DFT results

| formula | symmetry | theory | D_calc [g cm⁻³] | signed distance to the hull of all other phases (positive above) [meV atom⁻¹] | cohesive energy [eV per atom] | density of states at the Fermi energy [per eV per atom] |
|---|---|---|---|---|---|---|
| Ti3Mn2Rh | P-3m1 | DFT (r2SCAN) | 7.21 | 30 | 4.73 | 0.38 |